[B2GP-PLYP-D3(BJ)//ωB97X-D3(BJ)] gaseous CoI, name: cobalt monoiodide (remark: not checked against measurements; an electronic state is unsure; probably a little low, as the bonds to iodine come out too short): VEA = 0.78 eV
[DFT-r2SCAN] wurtzite aluminium nitride [P6_3mc, hexagonal], vacant Al site, net spin 2 μB at charge -1 and 1 μB at charge -2: configuration coordinate displacement ΔQ for the -1/-2 transition = 1.05 amu^½ Å, largest atom displacement on changing charge state, -1/-2 = 0.10 Å
[DFT-HSE06] wurtzite gallium mononitride [P6_3mc, hexagonal], H in an interstitial position paired with the N self-interstitial, charge +1, spin 1/2, about C1 symmetry, nucleus: Ga with 4 N at 1.90 to 1.94 Å, 1.92 Å from the atom with the most spin (remark: the isotropic part lacks core polarization): ⁶⁹Ga principal hyperfine coupling constant (smallest in magnitude) = -58.8 MHz, ⁶⁹Ga principal hyperfine coupling constant (second largest in magnitude) = -59.4 MHz, principal value of A(⁶⁹Ga) with the greatest magnitude = -64.5 MHz
[DFT-r2SCAN] peroxo species hosting self-trapped holes (charge state +2) in amorphous In-Ga-Zn-O (cation composition 3:1:2), on atoms within a few Å of an O site at the top of the valence band, originally bonded to Zn at 1.93 Å, Zn at 1.95 Å, Zn at 2.12 Å, In at 2.22 Å (remark: a learned potential made the glass; not checked against measurements, and a related check on crystals missed; a single hole may be bound too weakly; one site in one model; the holes would rather be in the valence band): U_eff = 0.24 eV
[r2SCAN+rVV10//rev-vdW-DF2] the reaction CH3CH2CH3* → CH3CH2CH2* + H* on Mo(321) (remark: the same calculation in rev-vdW-DF2 missed its lab check): activation energy (Ea) relative to the adsorbed reactant state = 0.52 eV, energy of the activated complex relative to the reactant in the gas phase = -0.21 eV
[optB88-vdW//rev-vdW-DF2] Si2Cl6 adsorbed at the (011) face of PtSi with Si termination (axis convention b < a < c) (remark: the same calculation in rev-vdW-DF2 missed its lab check): binding energy to the surface (negative if bound) = -0.67 eV, reaction energy to form it from the gases HCl, SiH4 and H2 = -5.58 eV
[rev-vdW-DF2] dissociation of adsorbed TaBr2 into TaBr* and Br* on Al-terminated Al3Ta(110): dTS(Ta-Br), breaking bond = 4.18 Å, transition-state imaginary-mode wavenumber with immobile slab atoms, sign dropped = 19 cm^-1, net Bader charge of the adsorbate at the transition state = -1.29 e, ZPVE correction to the forward barrier height = 0.00 eV
[DFT-r2SCAN] amorphous InGaZnO4 of low density (5.53 g/cm³), Zn atom (bonded to 4 O; 3.60 Å from the defect) at an O vacancy (charge +2; the missing O was bonded to 3 In and 1 Ga; nearest metals Ga at 2.1 Å, In at 2.4 Å, In at 2.4 Å, In at 2.6 Å and In at 3.1 Å) (remark: such values missed their lab check; a learned potential made the glass): C_Q(⁶⁷Zn) = 13.5 MHz, asymmetry parameter η of the electric field gradient tensor = 0.72